{"formula": "AlIn4PSb4", "sg": "R3m", "xc": "PBEsol", "ΔE_f [eV per atom]": -0.1}
{"formula": "Pt2Hf", "sg": "I4/mmm", "xc": "PET-OMat-S (machine-learned potential)", "ΔE_f [eV per atom]": -1.1}
{"formula": "GaAuMg2Se4", "sg": "I-42m", "xc": "AM05", "ΔE_f [eV per atom]": -0.7}
{"formula": "B2SiGe3P2", "sg": "C2", "xc": "r2SCAN+SOC", "remark": "doubtful: it includes the strain energy of another functional's geometry", "ΔE_f [eV per atom]": -0.1}
{"formula": "AlLi2", "sg": "Cmmm", "xc": "HSE06", "ΔE_f [eV per atom]": -0.1}
{"formula": "NiPt2Nb", "sg": "I-4m2", "xc": "PET-OMat-S (machine-learned potential)", "ΔE_f [eV per atom]": -0.5}
{"formula": "ordered Sn0.375Si0.625", "sg": "R3m", "xc": "optB88-vdW", "remark": "doubtful: it includes the strain energy of another functional's geometry", "ΔE_f [eV per atom]": 0.2}
{"formula": "Pt2RhTa", "sg": "P4/mmm", "xc": "WC", "remark": "doubtful: it includes the strain energy of another functional's geometry", "ΔE_f [eV per atom]": -0.7}
{"formula": "AlCsF4", "sg": "P4/mmm", "xc": "r2SCAN", "ΔE_f [eV per atom]": -3.6}
{"formula": "Zn2CuAs", "sg": "Fm-3m", "xc": "PBEsol", "ΔE_f [eV per atom]": 0.2}
{"formula": "SnTe3", "sg": "P4/mmm", "xc": "SevenNet-0 (machine-learned potential)", "ΔE_f [eV per atom]": -0.1}
{"formula": "Cd4Ba4SiGe3", "sg": "I4mm", "xc": "PBEsol", "ΔE_f [eV per atom]": -0.5}
{"formula": "ordered Mg0.5Cd0.5S", "sg": "P-4m2", "xc": "AM05", "ΔE_f [eV per atom]": -1.0}
{"formula": "ReCaF6", "sg": "R-3", "xc": "PBEsol", "remark": "doubtful: this method may have relaxed the cell to another structure than the given one", "ΔE_f [eV per atom]": -2.8}
{"formula": "MgIn2", "sg": "I4/mcm", "xc": "r2SCAN", "ΔE_f [eV per atom]": 0.0}
{"formula": "Ba2Zn3", "sg": "R-3m", "xc": "LDA", "ΔE_f [eV per atom]": -0.1}
{"formula": "In3ZnAsSe4", "sg": "P1", "xc": "PBEsol+D3", "ΔE_f [eV per atom]": -0.5}
{"formula": "TaTiC", "sg": "P21/m", "xc": "PBEsol", "ΔE_f [eV per atom]": -0.7}
{"formula": "Al4Si4TeS3", "sg": "Pm", "xc": "r2SCAN+rVV10", "ΔE_f [eV per atom]": -0.6}
{"formula": "RuTiK2C6", "sg": "Fm-3m", "xc": "HSE06", "ΔE_f [eV per atom]": 1.8}
{"formula": "Ga2SeSTe", "sg": "Cc", "xc": "r2SCAN", "ΔE_f [eV per atom]": -0.7}
{"formula": "Cu4YSi2", "sg": "I4/mmm", "xc": "PBEsol", "ΔE_f [eV per atom]": -0.2}
{"formula": "Mg4SSe3", "sg": "Pmmm", "xc": "r2SCAN", "ΔE_f [eV per atom]": -1.5}
{"formula": "Zr2NbTaN4", "sg": "Pmm2", "xc": "r2SCAN+rVV10", "ΔE_f [eV per atom]": -1.6}